ZnGaAsS(11-20) slab (R3m), 13.7 Å thin film by HSE06 → computed band gap 2.25 eV
YAgSi(001) slab (Pnma), 11.9 Å thin film by PBEsol → density of states within about 0.2 eV of the Fermi level 0.431 states/eV per atom
Y4Al2O9 (P21/c) by PBEsol → mean distance from Al to its 4 nearest neighbours 1.754 Å
CaMnFeSi2 (I-4m2), aluminum at the iron position, sublattice concentration 1/5 by r2SCAN → substitution energy -0.22 eV
SrSn2Te3(110) slab (Pmc21), 4.0 Å thin film by r2SCAN → surface energy 0.22 J/m2
Ag4Zn2Ga5(100) slab (C2/m), 9.5 Å thin film by HSE06 → computed band gap 0.00 eV
KAsSe2 (Cc) by HSE06 → computed widest gap near the Fermi level 2.291 eV, computed gap between filled and empty levels 2.291 eV
Mn2FeSn(110) slab (F-43m), 8.4 Å thin film by HISS (remark: doubtful: it includes the strain energy of another functional's geometry) → surface energy 0.04 J/m2
Ag8Cu (P-31m), neutral silver vacancy (next to 9 Ag and 3 Cu), 27-atom supercell by HSE06 (remark: doubtful) → density of states within about 0.4 eV of the Fermi level 0.244 states/eV per atom
TaCo2Ni (R-3m) by MACE-MPA-0 (machine-learned potential) → bulk modulus 252 GPa
HfZrAg (P4/mmm) by PET-MAD-S 1.6 (machine-learned potential) → lowest optical phonon at the zone centre (negative if imaginary) 67.84 cm⁻¹
MoIr3Al2 (P4/mmm) by vdW-DF3-opt1 (remark: doubtful: it includes the strain energy of another functional's geometry) → formation energy -0.72 eV/atom
Ca2CdAsBi (Cmc21), (100) surface, 6.7 Å film by HISS+SOC → computed smallest direct gap 0.399 eV
Zn2Ga (I4/mmm) by HSEsol → density of states within about 0.4 eV of the Fermi level 0.211 states/eV per atom
NbMoSi(001) slab (Pnma), 8.0 Å thin film by SCAN+rVV10 (remark: doubtful: it includes the strain energy of another functional's geometry) → surface energy 2.77 J/m2
YNi2Zn4 (I4/mmm), (100) surface, 9.5 Å film by HISS (remark: doubtful: it includes the strain energy of another functional's geometry) → surface energy 1.25 J/m2
Pd8Au3 (C2/m) by r2SCAN → lattice constant a 8.893 Å, lattice constant b 3.950 Å, lattice constant c 10.13 Å
HfTe(11-20) slab (P-6m2), 11.1 Å thin film by HSE06 (remark: doubtful: it includes the strain energy of another functional's geometry) → surface energy 1.16 J/m2
Zr5TaGe4 (P4/m), silicon at the germanium position, sublattice concentration 1/12 by HSE06 (remark: doubtful: it includes the strain energy of another functional's geometry) → substitution energy -0.17 eV
ordered In0.5Ga0.5Se (P-6m2), lead at the gallium position (next to 1 In and 3 Se), sublattice concentration 1/12 by HSE06+D3(BJ) → computed gap between filled and empty levels 0.181 eV, largest spin moment on one atom 0.119 μB
ordered In0.6Ga0.4As0.2Sb0.8 (C2), germanium at the gallium position (site 2 of 2), sublattice concentration 1/6 by HSE06 (remark: doubtful) → substitution energy 1.34 eV
MnSnSe4 (C2/m), sheet, 2 layers thick by r²SCAN+rVV10 (remark: doubtful: the average over energy may be far from the value at the Fermi level itself, and can even change the other way) → density of states within about 0.2 eV of the Fermi level 0.173 states/eV per atom, spin polarisation near the Fermi level 39.59 %
Nb2IrAl3, (10-10) film, approximately 9 Å thick, indexed in the ordered unit cell, with Co on the outermost Al sites by r2SCAN (remark: doubtful: the cell isn't fully relaxed) → work function 4.11 eV
As2Te3, sheet by HISS → ionization energy 5.23 eV